Simulation summary

Zr3Co2Cu (P4/mmm) was studied in GGA-PBEsol, where its lowest optical phonon at the zone centre (negative if imaginary) equals 47.98 cm⁻¹.
Within GGA-PBEsol, Co2Ag2Cu (C2/m, #12) is found to have a lowest optical phonon at the zone centre (negative if imaginary) of 104.8 cm⁻¹.
Within PET-OMat-S (machine-learned potential), Sc3GeTe2 (C2/c, #15) is found to have a lowest optical phonon at the zone centre (negative if imaginary) of 66.03 cm⁻¹.
Within GGA-PBEsol, Sr2Bi3 (Immm, #71) is found to have a lowest optical phonon at the zone centre (negative if imaginary) of 38.32 cm⁻¹.